Q: What does r²SCAN+rVV10 give for InBS₃ (space group Cc)?
A: The enthalpy of formation is -0.56 eV atom⁻¹.